compound  symmetry  case  method  remark  result
HfTi3Bi2P2  P3m1  (11-20) surface, 5.5 Å film  r2SCAN  -  mean nearest-neighbor separation 2.481 Å; slab thickness between the outermost nuclei 4.606 Å; minimum nearest-neighbour distance 2.323 Å
Zr3TiO8  I-42m  neutral antisite titanium on the zirconium sublattice (Ti_Zr) (8-fold site), 24-atom host supercell  r2SCAN  -  average displacement of first-nearest-neighbor atoms away from the defect site -0.064 Å; maximum displacement of a host atom from its unrelaxed position 0.094 Å
Rb2ZnTe2  Ibam  tellurium-site phosphorus (P_Te), 1/12 substitution  PBEsol  -  calculated maximum gap around the Fermi energy 1.598 eV; calculated occupied-unoccupied gap 0.288 eV
Sc3In2Al3N8  R3m  indium-site cadmium (Cd_In) (site 2 of 2), doped with 25% cadmium  PBEsol  doubtful  M_tot per cell 0.421 μB; largest atomic spin magnetic moment 0.304 μB
Ta5As2P3  P-6m2  phosphorus-site antimony (Sb_P) (site 2 of 2), 1/9 substitution  r2SCAN  -  substitutional energy 2.87 eV
LaRhP  P63/mmc  (11-20) surface, 8.2 Å film  PBEsol  -  WF 3.64 eV
Y4SnN2S  P-6m2  sulfur-site selenium (Se_S), 1/4 substitution  SOGGA  doubtful: it includes the strain energy of another functional's geometry  substitutional energy 0.70 eV
HfZr3O  R-3m  oxygen-site chlorine (Cl_O), 1/7 substitution  r2SCAN+D3(BJ)  -  substitutional energy 4.39 eV
CaLa2Zn3  P4/mmm  -  r2SCAN+D3(BJ)  -  N(E) within ~0.4 eV of EF 0.760 states/eV per atom
CsUAuTe3  Cmcm  -  PET-OMat-S (machine-learned potential)  -  mean atomic volume 36.9 Å^3/atom
Ge2STe  Pmc21  -  r2SCAN+rVV10  -  direction-averaged hole mass mh (harmonic mean) 1.320 m0
In2Sn7  P-31m  (10-10) surface plane, t_film = 14.8 Å  PBEsol  -  E_surf 0.48 J/m²
Ca6TiO8  Fm-3m  neutral antisite titanium on the calcium sublattice (Ti_Ca), 30-atom host supercell  WC  -  M_tot per cell 2 μB; largest atomic spin magnetic moment 1.228 μB
BiSb3Te6  Imm2  (100) surface plane, t_film = 4.3 Å  HSE06  doubtful  WF 4.03 eV
Zr3PdHg4  I4/mmm  -  PBEsol  -  speed of sound (shear waves, polycrystal) 1.623 km s⁻¹; Debye temperature from elastic constants 200.9 K
Mo3Co  Pm-3n  cobalt-site ruthenium (Ru_Co), 1/8 substitution  PBEsol+DMFT  -  largest long-lived d-shell local moment in the paramagnetic state 0.519 μB; largest equal-time local magnetic moment of any d shell 1.762 μB